{"compound": "C9H13ClN2O2", "space_group": "P-1", "method": "r2SCAN+rVV10", "electron effective mass m* [m₀]": 9.40}
{"compound": "CsRb2Cl3", "space_group": "Immm", "method": "r2SCAN+rVV10", "electron effective mass m* [m₀]": 0.43}
{"compound": "TlSr3RhO6", "space_group": "R-3c", "method": "r2SCAN", "electron effective mass m* [m₀]": 0.60}
{"compound": "Ba2ErBiO6", "space_group": "C2/m", "method": "r2SCAN", "electron effective mass m* [m₀]": 0.46}
{"compound": "LiTlZrF6", "space_group": "P-31c", "method": "r2SCAN", "electron effective mass m* [m₀]": 1.90}
{"compound": "Cd3MnBr8", "space_group": "R-3m", "method": "r2SCAN+U+rVV10", "electron effective mass m* [m₀]": 0.32}
{"compound": "CaIrO3-type MgSiO3", "method": "r2SCAN", "electron effective mass m* [m₀]": 0.40}
{"compound": "LiPdF4", "space_group": "P21/c", "method": "r2SCAN", "electron effective mass m* [m₀]": 3.20}
{"compound": "YCuOSe", "space_group": "P4/nmm", "method": "r2SCAN", "electron effective mass m* [m₀]": 0.30}
{"compound": "Hg2PCl2", "space_group": "C2/m", "method": "r2SCAN+rVV10", "electron effective mass m* [m₀]": 0.35}
{"compound": "Rb4K3O2I3", "space_group": "Immm", "method": "r2SCAN+rVV10", "electron effective mass m* [m₀]": 0.36}
{"compound": "Li2VHO2", "space_group": "P-3m1", "method": "r2SCAN", "electron effective mass m* [m₀]": 6.40}
{"compound": "K2CePd3S6", "space_group": "Fmmm", "method": "r2SCAN+rVV10", "electron effective mass m* [m₀]": 10.00}
{"compound": "LiPbNpBr6", "space_group": "P-31c", "method": "r2SCAN+rVV10", "electron effective mass m* [m₀]": 42.00}
{"compound": "NbOsSb", "space_group": "F-43m", "method": "r2SCAN", "electron effective mass m* [m₀]": 0.32}
{"compound": "K2YNpTe4", "space_group": "P2/m", "method": "r2SCAN+rVV10", "electron effective mass m* [m₀]": 0.58}